Simulation summary

Task: estimate the PBEsol result for tetragonal NbZn in P4/mmm.
Answer: bulk modulus 160 GPa

Q: What does MACE-MPA-0 (machine-learned potential) give for rhombohedral Cu₃Se₂ in R32?
A: The bulk modulus is 56 GPa.

Q: What does PET-OMat-S (machine-learned potential) give for tetragonal MgHgS₂ in I4̄2d?
A: The bulk modulus is 52 GPa.

Task: estimate the Stillinger-Weber (force field) result for trigonal Zn₃S₂Te in P3m1.
Answer: bulk modulus 106 GPa

Q: What does MACE-MPA-0 (machine-learned potential) give for orthorhombic Cs₂Rb₃AgO₂Te in Pmm2?
A: The bulk modulus is 18 GPa.

Task: estimate the rVV10 result for trigonal Ti₃S₂Se₂Te₂ in P3m1.
Answer: bulk modulus 36 GPa

Task: estimate the PBEsol result for Pd5Ag2Cu in I4/mmm.
Answer: bulk modulus 176 GPa

Q: What does PBEsol give for Cs5HF4 in C2/m?
A: The bulk modulus is 21 GPa.